Relaxed structures from a DFT study of Al on Zn's site at the threading mixed (a+c) dislocation in ZnO (P63mc)

They can include metastable forms and reference structures, such as a clean host or a free molecule. Learned potentials proposed many of the starting structures, and made any amorphous part.

The defect in the dipole's cell (AlO336Zn335, charge +1), relaxed in r2SCAN:
672
Lattice="19.4025 -19.5811 2.2742 19.1206 19.5811 -3.3933 0 0 10.4225" pbc="T T T"
O 21.893 9.297 -1.966
O 17.086 12.112 -2.011
O 23.548 12.125 -1.997
O 15.581 14.99 -1.978
O 20.338 12.105 -1.935
Zn 28.36 7.48 -1.768
O 18.882 14.914 -1.831
O 22.125 14.926 -1.827
Zn 26.729 10.247 -1.619
Zn 13.806 10.283 -1.649
O 17.644 17.718 -1.605
O 20.864 17.713 -1.611
Zn 15.454 13.059 -1.456
Zn 26.887 4.738 -1.359
Zn 25.156 7.482 -1.427
Zn 17.019 10.207 -1.426
Zn 23.514 10.258 -1.394
Zn 25.181 13.057 -1.413
Zn 18.693 7.415 -1.313
Zn 21.952 7.452 -1.283
Zn 20.279 10.225 -1.334
Zn 18.714 13.011 -1.303
Zn 21.959 13.038 -1.29
Zn 17.265 15.82 -1.179
Zn 20.516 4.662 -1.105
Zn 23.739 4.678 -1.143
Zn 20.516 15.822 -1.133
Zn 35.743 0.896 -0.97
Zn 28.884 2.097 -1.018
Zn 32.534 1.271 -0.939
Zn 25.752 1.915 -0.896
Zn 19.275 18.619 -0.893
Zn 19.358 1.9 -0.823
Zn 22.558 1.9 -0.827
Zn 30.634 -0.524 -0.701
O 32.909 4.764 -0.662
Zn 21.325 -0.892 -0.483
Zn 24.517 -0.885 -0.5
Zn 27.673 -0.824 -0.502
O 8.454 1.941 -0.525
O 11.654 1.887 -0.541
Zn 34.593 3.746 -0.429
O 7.222 4.708 -0.293
Zn 13.011 0.556 -0.225
Zn 26.555 -3.66 -0.135
O 10.553 4.627 -0.131
O 9.032 7.483 -0.084
Zn 29.801 -3.527 0.042
Zn 3.651 0.915 0.023
Zn 6.85 0.93 0.002
Zn 10.03 0.874 -0.011
O 29.87 4.766 0.03
Zn 17.029 -3.749 0.145
O 10.695 10.331 0.068
Zn 28.363 -6.431 0.184
Zn 5.588 3.732 0.238
O 12.306 7.392 0.169
O 28.262 7.527 0.198
Zn 8.835 3.711 0.3
O 13.957 4.407 0.348
O 13.861 10.319 0.346
Zn 31.576 4.009 0.441
Zn 7.364 6.539 0.432
O 26.658 10.293 0.35
Zn 31.585 -6.341 0.48
Zn 12.127 3.567 0.509
O 15.468 7.367 0.485
O 25.116 7.484 0.541
O 15.495 13.115 0.532
O 12.338 -4.738 0.629
O 26.853 4.704 0.608
Zn 10.594 6.464 0.601
Zn 29.935 6.631 0.621
O 17.048 10.232 0.562
O 20.274 10.243 0.646
O 23.477 10.284 0.579
O 25.117 13.114 0.561
Zn 15.577 -6.586 0.68
O 33.826 -1.728 0.694
O 18.716 7.405 0.673
O 21.947 7.444 0.694
O 18.712 13.056 0.68
O 21.925 13.083 0.687
O 10.736 -7.5 0.794
O 17.25 4.551 0.774
O 23.746 4.641 0.832
Zn 12.227 9.275 0.8
Zn 28.329 9.381 0.812
O 17.259 15.881 0.807
O 20.534 4.619 0.88
Zn 13.824 6.321 0.935
O 20.486 15.882 0.85
Zn 14.043 -3.944 1.038
Zn 33.445 -3.618 0.975
O 35.757 0.994 1.015
O 32.577 1.329 1.034
O 28.971 1.966 0.954
Zn 13.79 12.2 0.973
O 25.801 1.847 1.088
Zn 26.77 6.597 1.086
Zn 15.396 9.262 1.075
Zn 25.119 9.352 1.125
O 19.236 18.684 1.086
O 7.585 -7.474 1.179
Zn 12.416 -6.6 1.213
O 9.291 -4.693 1.202
O 30.613 -0.574 1.239
O 16.172 1.717 1.18
O 19.382 1.827 1.164
O 22.592 1.841 1.157
Zn 28.488 3.843 1.17
Zn 18.655 9.293 1.248
Zn 17.069 12.096 1.206
Zn 23.562 12.13 1.241
Zn 17.074 6.468 1.252
Zn 23.578 6.535 1.322
Zn 21.907 9.323 1.269
Zn 20.334 12.1 1.296
Zn 15.585 14.935 1.276
Zn 10.814 -9.351 1.397
Zn 35.508 -0.916 1.425
Zn 15.584 3.62 1.353
Zn 20.345 6.52 1.372
Zn 18.879 14.883 1.399
Zn 22.119 14.906 1.407
O 6.193 -4.639 1.461
O 11.33 -1.953 1.506
O 14.927 -1.376 1.55
O 21.351 -0.965 1.501
O 24.559 -0.958 1.48
O 27.72 -0.927 1.466
Zn 25.367 3.736 1.483
O 34.523 3.87 1.528
O 8.163 -1.826 1.647
O 18.127 -1.026 1.558
Zn 32.492 -0.629 1.614
Zn 18.9 3.721 1.553
Zn 22.161 3.732 1.582
Zn 17.651 17.661 1.621
Zn 20.854 17.677 1.618
Zn 9.246 -6.579 1.695
O 4.957 -1.836 1.742
O 12.969 0.586 1.73
Zn 10.942 -3.842 1.753
O 23.366 -3.751 1.795
Zn 27.46 1.009 1.804
Zn 30.704 1.529 1.806
Zn 34.229 1.96 1.827
O 20.141 -3.762 1.865
O 26.638 -3.742 1.857
Zn 17.827 0.9 1.925
Zn 21 0.943 1.901
Zn 24.216 0.953 1.87
O 20.132 -14.896 2.038
O 23.355 -14.883 1.955
O 21.908 -6.546 2.038
O 25.154 -6.529 2.019
O 29.975 -3.649 2.027
O 3.67 0.958 2.004
O 6.876 0.982 1.982
O 10.048 0.952 1.962
O 21.9 -12.116 2.114
O 25.15 -12.093 2.082
O 23.573 -9.323 2.104
O 26.838 -9.291 2.149
O 16.968 -3.886 2.106
Zn 7.819 -3.716 2.079
Zn 14.854 0.629 2.1
O 20.342 -9.344 2.211
O 18.694 -6.595 2.227
O 28.427 -6.457 2.171
Zn 4.625 -3.724 2.221
Zn 22.966 -1.851 2.221
Zn 26.164 -1.834 2.233
Zn 29.391 -1.718 2.201
O 5.61 3.781 2.223
Zn 19.847 -18.695 2.346
O 16.973 -14.842 2.255
O 18.69 -12.099 2.291
Zn 19.769 -1.861 2.275
Zn 13.052 -1.462 2.331
Zn 9.826 -0.976 2.335
O 31.381 3.663 2.281
O 8.877 3.782 2.289
Zn 16.586 -1.976 2.369
Zn 6.585 -0.923 2.419
O 7.387 6.583 2.415
Zn 21.768 -15.879 2.544
O 17.114 -9.336 2.486
O 31.674 -6.308 2.468
Zn 21.771 -4.645 2.532
Zn 24.991 -4.624 2.517
Zn 3.361 -0.939 2.47
O 12.209 3.676 2.513
O 15.485 -12.083 2.63
O 15.487 -6.552 2.645
Zn 33.056 4.643 2.598
O 10.636 6.507 2.589
O 29.853 6.521 2.589
Zn 18.581 -15.906 2.673
Zn 23.537 -13.057 2.677
Zn 25.202 -10.233 2.736
Zn 23.538 -7.441 2.682
Zn 26.776 -7.402 2.728
Zn 18.633 -4.696 2.707
Zn 28.29 -4.533 2.655
Zn 11.732 1.738 2.679
Zn 2.076 1.854 2.732
Zn 5.282 1.883 2.698
Zn 8.491 1.872 2.707
Zn 20.324 -13.079 2.777
Zn 21.983 -10.267 2.775
Zn 28.436 -10.229 2.842
Zn 20.351 -7.473 2.796
O 12.27 9.286 2.796
O 28.257 9.313 2.779
O 13.916 -9.314 2.904
Zn 30.026 -7.355 2.932
O 13.845 -3.672 2.89
O 33.403 -3.581 2.932
Zn 7.237 4.676 2.932
O 13.877 6.326 2.939
Zn 17.152 -13.046 3.032
Zn 18.781 -10.259 2.965
O 13.831 12.211 2.986
O 12.309 -12.058 3.112
Zn 17.164 -7.472 3.087
Zn 31.571 -4.396 3.057
O 28.361 3.69 3.141
Zn 10.534 4.578 3.079
O 26.698 6.512 3.055
Zn 9.004 7.47 3.134
O 15.431 9.254 3.072
O 25.077 9.311 3.095
O 12.328 -6.512 3.182
Zn 15.504 -4.663 3.192
O 17.106 6.433 3.243
O 18.668 9.278 3.233
O 21.893 9.297 3.246
O 17.089 12.108 3.199
O 23.548 12.124 3.214
Zn 15.593 -10.247 3.314
Zn 30.045 4.698 3.277
O 23.538 6.476 3.297
Zn 10.649 10.321 3.276
O 20.339 12.104 3.277
O 15.592 14.992 3.271
O 10.728 -9.287 3.365
O 35.468 -0.862 3.399
O 15.646 3.545 3.36
O 20.339 6.476 3.353
Zn 12.239 7.369 3.377
Zn 28.359 7.481 3.444
O 18.884 14.915 3.387
O 22.127 14.926 3.386
Zn 13.993 -12.989 3.478
Zn 14.001 -7.47 3.55
O 25.295 3.644 3.458
O 18.907 3.656 3.544
Zn 13.842 4.398 3.528
O 32.432 -0.607 3.573
O 22.128 3.658 3.563
Zn 26.729 10.247 3.593
Zn 13.808 10.282 3.553
O 17.657 17.718 3.606
O 20.869 17.713 3.601
O 9.159 -6.504 3.663
O 10.802 -3.705 3.718
Zn 15.409 7.35 3.697
Zn 12.405 -10.217 3.767
O 27.376 0.895 3.794
O 30.619 1.335 3.776
O 34.223 2.08 3.804
Zn 25.156 7.481 3.785
Zn 17.021 10.206 3.785
Zn 23.515 10.258 3.818
Zn 15.461 13.064 3.751
Zn 25.181 13.056 3.799
Zn 12.507 -4.678 3.878
Zn 33.839 -1.839 3.922
O 17.788 0.829 3.902
O 20.958 0.864 3.881
O 24.153 0.863 3.853
Zn 26.888 4.737 3.853
Zn 18.694 7.414 3.898
Zn 21.952 7.452 3.928
Zn 20.279 10.224 3.878
Zn 18.714 13.013 3.907
Zn 21.959 13.038 3.922
Zn 10.835 -7.452 4.04
Zn 17.212 4.6 3.982
Zn 17.257 15.824 4.029
O 7.728 -3.634 4.051
O 14.776 0.577 4.06
Zn 20.517 4.661 4.106
Zn 23.741 4.676 4.069
Zn 20.517 15.823 4.08
O 4.566 -3.658 4.198
O 22.931 -1.922 4.201
O 26.142 -1.915 4.212
O 29.325 -1.893 4.192
Zn 35.753 0.908 4.247
Zn 28.891 2.096 4.197
O 19.856 -18.643 4.327
O 16.591 -2.103 4.347
O 19.725 -1.935 4.253
O 12.965 -1.323 4.294
O 9.735 -0.882 4.322
Zn 32.543 1.286 4.279
Zn 25.76 1.911 4.315
Zn 19.281 18.62 4.319
Zn 7.629 -7.457 4.425
Zn 9.326 -4.719 4.449
O 6.512 -0.846 4.4
Zn 16.155 1.848 4.389
Zn 19.361 1.899 4.389
Zn 22.562 1.898 4.384
O 21.774 -15.833 4.524
O 21.724 -4.688 4.508
O 24.984 -4.661 4.502
O 3.308 -0.873 4.45
Zn 30.658 -0.533 4.483
O 32.911 4.769 4.55
O 18.567 -15.839 4.649
O 23.539 -13.019 4.655
O 21.96 -10.247 4.749
O 25.21 -10.211 4.717
O 23.524 -7.447 4.66
O 26.802 -7.404 4.715
O 18.543 -4.756 4.675
Zn 6.193 -4.657 4.701
O 28.332 -4.575 4.67
Zn 11.252 -2.076 4.747
Zn 21.332 -0.893 4.728
Zn 24.531 -0.887 4.711
Zn 27.708 -0.837 4.709
O 2.026 1.91 4.71
O 5.238 1.94 4.677
O 8.455 1.942 4.686
O 11.655 1.887 4.671
O 20.303 -13.039 4.752
O 28.471 -10.205 4.831
O 20.295 -7.484 4.766
Zn 14.894 -1.302 4.782
Zn 18.111 -0.917 4.78
Zn 34.597 3.758 4.784
O 18.729 -10.25 4.934
O 30.091 -7.35 4.938
Zn 8.129 -1.877 4.877
O 7.224 4.71 4.918
O 17.098 -13.005 4.998
Zn 23.344 -3.685 5.022
Zn 4.936 -1.871 4.972
Zn 13.012 0.556 4.986
Zn 18.286 -17.736 5.098
O 17.074 -7.51 5.055
O 15.349 -4.775 5.147
O 31.674 -4.399 5.087
Zn 20.143 -3.682 5.097
Zn 26.592 -3.66 5.07
O 10.554 4.628 5.08
O 9.035 7.488 5.127
Zn 23.395 -14.913 5.188
Zn 3.654 0.916 5.234
Zn 6.851 0.93 5.214
Zn 10.031 0.874 5.201
O 29.866 4.766 5.242
Zn 20.201 -14.93 5.277
Zn 25.155 -12.096 5.312
O 15.508 -10.273 5.281
Zn 23.579 -9.297 5.338
Zn 21.915 -6.493 5.274
Zn 25.133 -6.482 5.25
Zn 29.894 -3.525 5.289
O 10.707 10.346 5.275
O 13.888 -13.052 5.443
Zn 21.937 -12.118 5.352
Zn 26.814 -9.276 5.375
Zn 28.378 -6.43 5.379
Zn 17.031 -3.75 5.356
Zn 5.589 3.734 5.449
O 12.306 7.395 5.38
O 28.261 7.528 5.41
Zn 17.075 -14.893 5.5
Zn 18.76 -12.112 5.535
Zn 20.379 -9.319 5.453
O 13.894 -7.522 5.515
Zn 18.734 -6.539 5.471
Zn 8.836 3.711 5.511
O 13.957 4.408 5.559
Zn 7.367 6.542 5.643
O 13.853 10.329 5.551
O 26.657 10.294 5.562
O 12.315 -10.273 5.733
Zn 17.182 -9.346 5.729
Zn 31.606 -6.321 5.679
Zn 12.127 3.567 5.72
Zn 31.575 4.018 5.65
O 15.466 7.371 5.696
O 15.488 13.118 5.742
O 12.338 -4.738 5.841
O 26.855 4.701 5.82
Zn 10.595 6.465 5.813
Zn 29.933 6.632 5.834
O 25.116 7.483 5.753
O 17.044 10.237 5.774
O 23.476 10.284 5.791
O 25.115 13.115 5.772
Zn 15.575 -12.131 5.875
Zn 15.578 -6.587 5.891
O 33.843 -1.756 5.926
O 18.715 7.407 5.885
O 21.946 7.444 5.905
O 20.272 10.246 5.858
O 18.707 13.059 5.89
O 21.922 13.084 5.899
O 10.736 -7.5 6.006
Zn 33.32 -3.655 6.036
O 17.25 4.552 5.985
O 23.748 4.64 6.044
Zn 12.228 9.274 6.015
Zn 28.328 9.382 6.023
O 17.22 15.883 6.022
Zn 14.002 -9.36 6.15
O 20.535 4.62 6.092
Zn 13.824 6.322 6.147
O 20.473 15.882 6.063
Zn 14.043 -3.946 6.249
O 35.76 0.986 6.233
O 28.977 1.957 6.17
Zn 13.807 12.191 6.195
O 32.577 1.312 6.254
O 25.807 1.842 6.299
Zn 26.77 6.594 6.297
Zn 15.393 9.266 6.285
Zn 25.118 9.352 6.336
O 19.224 18.681 6.299
Zn 12.414 -12.114 6.357
O 7.585 -7.474 6.391
Zn 12.417 -6.601 6.425
O 9.292 -4.694 6.413
O 30.63 -0.621 6.428
O 16.173 1.718 6.391
O 19.384 1.828 6.376
O 22.595 1.841 6.368
Zn 28.489 3.836 6.383
Zn 17.066 12.101 6.42
Zn 15.535 14.949 6.443
Zn 17.073 6.47 6.463
Zn 23.578 6.535 6.533
Zn 18.652 9.295 6.459
Zn 21.905 9.324 6.48
Zn 20.33 12.104 6.507
Zn 23.559 12.132 6.452
Zn 10.813 -9.351 6.609
Zn 35.51 -0.93 6.63
Zn 15.584 3.621 6.564
Zn 20.344 6.52 6.583
Zn 18.858 14.889 6.603
Zn 22.111 14.908 6.617
O 6.194 -4.639 6.673
O 11.331 -1.953 6.718
O 21.357 -0.965 6.712
O 24.571 -0.96 6.692
O 27.748 -0.947 6.681
Zn 25.369 3.733 6.693
O 34.523 3.866 6.741
O 14.929 -1.374 6.762
O 18.13 -1.025 6.769
Zn 32.505 -0.65 6.813
Zn 18.9 3.722 6.764
Zn 22.162 3.732 6.792
Zn 17.637 17.661 6.833
Zn 20.847 17.677 6.829
Zn 9.246 -6.579 6.907
O 8.164 -1.826 6.858
O 12.97 0.586 6.94
Zn 10.942 -3.842 6.965
O 23.379 -3.751 7.006
O 4.96 -1.836 6.953
Zn 27.464 0.995 7.01
Zn 30.711 1.521 7.012
Zn 34.231 1.955 7.036
O 18.23 -17.672 7.075
O 20.147 -3.762 7.076
O 26.675 -3.745 7.063
Zn 17.828 0.901 7.135
Zn 21.002 0.943 7.111
Zn 24.219 0.951 7.081
O 20.137 -14.892 7.249
O 23.357 -14.881 7.166
O 21.913 -6.544 7.249
O 25.162 -6.526 7.23
O 3.672 0.958 7.215
O 6.877 0.982 7.193
O 10.049 0.951 7.173
O 21.903 -12.113 7.325
O 25.152 -12.09 7.293
O 23.577 -9.319 7.315
O 16.971 -3.886 7.317
Zn 7.819 -3.716 7.29
Zn 14.855 0.63 7.311
O 20.344 -9.342 7.423
O 26.843 -9.287 7.36
O 18.697 -6.594 7.438
O 28.441 -6.459 7.367
Zn 4.626 -3.724 7.433
O 30.158 -3.731 7.422
Zn 22.973 -1.85 7.431
Zn 26.177 -1.837 7.44
Zn 29.427 -1.718 7.434
O 5.61 3.781 7.434
O 16.978 -14.836 7.465
O 18.692 -12.096 7.502
Zn 19.773 -1.86 7.485
Zn 13.053 -1.462 7.541
Zn 9.827 -0.976 7.546
O 31.382 3.661 7.488
O 8.878 3.781 7.501
Zn 19.851 -18.694 7.556
Zn 16.588 -1.976 7.58
Zn 6.586 -0.923 7.63
O 7.387 6.581 7.625
O 17.115 -9.334 7.697
O 31.68 -6.191 7.738
Zn 21.78 -4.642 7.742
Zn 25.01 -4.619 7.724
Zn 3.365 -0.938 7.682
O 12.21 3.676 7.724
Zn 21.77 -15.878 7.755
O 15.486 -12.08 7.841
Zn 33.056 4.641 7.809
O 10.637 6.507 7.8
O 29.854 6.521 7.801
Zn 18.586 -15.9 7.885
Zn 23.539 -13.055 7.888
Zn 25.206 -10.23 7.947
Zn 23.544 -7.437 7.893
Zn 26.783 -7.398 7.94
O 15.488 -6.551 7.856
Zn 18.637 -4.694 7.917
Zn 28.307 -4.548 7.869
Zn 11.733 1.737 7.89
Zn 2.078 1.854 7.943
Zn 5.283 1.882 7.909
Zn 8.492 1.872 7.918
Zn 20.327 -13.075 7.989
Zn 21.986 -10.263 7.985
Zn 20.355 -7.47 8.007
O 12.269 9.288 8.009
O 28.257 9.313 7.99
Zn 28.443 -10.223 8.051
O 13.916 -9.313 8.116
O 13.846 -3.671 8.1
O 33.223 -3.677 8.065
Zn 7.238 4.674 8.143
Zn 17.154 -13.041 8.244
Zn 18.783 -10.256 8.176
Zn 30.015 -7.355 8.15
O 13.877 6.327 8.15
O 13.832 12.207 8.185
O 12.308 -12.057 8.324
Zn 17.166 -7.47 8.299
Al 31.61 -4.463 8.303
Zn 10.534 4.578 8.291
O 26.698 6.513 8.266
Zn 9.003 7.468 8.346
O 15.429 9.256 8.282
O 25.077 9.311 8.306
O 12.328 -6.511 8.393
Zn 15.505 -4.661 8.403
O 28.361 3.693 8.351
O 18.667 9.279 8.443
Zn 15.594 -10.244 8.526
Zn 30.048 4.697 8.488
O 17.105 6.434 8.454
O 23.537 6.477 8.508
Zn 10.642 10.315 8.495
O 10.727 -9.286 8.576
O 35.437 -0.886 8.611
O 15.646 3.546 8.571
O 20.338 6.477 8.564
Zn 12.239 7.37 8.589
Zn 13.994 -12.984 8.691
O 25.293 3.647 8.667
Zn 13.842 4.398 8.739
Zn 14.001 -7.469 8.761
O 32.395 -0.631 8.779
O 18.906 3.656 8.755
O 22.126 3.66 8.774
O 9.158 -6.504 8.875
O 10.801 -3.705 8.93
Zn 15.408 7.352 8.908
Zn 12.404 -10.215 8.978
O 27.364 0.902 8.996
O 30.61 1.329 8.978
O 34.214 2.068 9.012
Zn 12.507 -4.677 9.089
Zn 33.8 -1.847 9.124
O 17.786 0.829 9.113
O 20.954 0.865 9.091
O 24.147 0.865 9.062
Zn 17.211 4.601 9.193
Zn 10.834 -7.451 9.252
O 7.726 -3.635 9.262
O 14.774 0.577 9.272
O 4.561 -3.658 9.41
O 22.92 -1.922 9.409
O 26.121 -1.917 9.417
O 29.288 -1.869 9.389
O 19.858 -18.642 9.539
O 19.72 -1.935 9.464
O 12.964 -1.323 9.505
O 9.733 -0.882 9.533
Zn 7.627 -7.456 9.636
O 16.589 -2.103 9.558
O 6.509 -0.847 9.612
Zn 16.154 1.849 9.601
O 21.774 -15.833 9.735
Zn 9.325 -4.719 9.66
O 21.714 -4.691 9.717
O 24.959 -4.667 9.705
O 3.302 -0.874 9.662
O 18.567 -15.84 9.861
O 23.538 -13.02 9.866
O 25.207 -10.215 9.927
O 23.519 -7.45 9.871
O 26.794 -7.41 9.926
O 18.538 -4.757 9.885
Zn 6.189 -4.656 9.912
O 28.256 -4.6 9.851
O 2.022 1.908 9.921
O 5.236 1.939 9.888
O 20.302 -13.041 9.963
O 21.958 -10.249 9.96
O 28.469 -10.21 10.038
O 20.293 -7.486 9.977
Zn 11.25 -2.076 9.958
Zn 14.893 -1.302 9.993
Zn 18.108 -0.916 9.991
O 18.727 -10.251 10.146
O 30.067 -7.362 10.135
O 31.563 -4.456 10.103
Zn 8.127 -1.877 10.088
O 17.097 -13.007 10.21
Zn 23.33 -3.685 10.233
Zn 4.932 -1.871 10.183
Zn 18.287 -17.738 10.31
O 17.073 -7.511 10.266
Zn 20.138 -3.682 10.308
Zn 23.396 -14.914 10.399
O 15.347 -4.775 10.358
Zn 20.201 -14.931 10.488
Zn 25.154 -12.099 10.523
O 15.507 -10.274 10.492
Zn 23.578 -9.299 10.549
Zn 21.912 -6.494 10.484
Zn 25.128 -6.484 10.46
Zn 21.937 -12.12 10.563
Zn 26.812 -9.28 10.586
Zn 17.075 -14.895 10.712
O 13.888 -13.054 10.654
Zn 18.759 -12.113 10.746
Zn 20.378 -9.32 10.664
O 13.893 -7.522 10.726
Zn 18.732 -6.54 10.682
O 12.315 -10.273 10.944
Zn 17.182 -9.346 10.941
Zn 15.574 -12.132 11.087
Zn 14.002 -9.36 11.361
Zn 12.415 -12.114 11.568
O 18.221 -17.681 12.286
